First-principles data

cubic Pb2ZrSnO6 (Fm-3m); DFT-PBE; theoretical bandgap 2.59 eV